Formula & Space group & Method & Remark & Energy of formation [eV/atom] \\
\hline
monoclinic CoIrSb2P2 & Pc, monoclinic & SCAN & doubtful: it includes the strain energy of another functional's geometry & -0.48 \\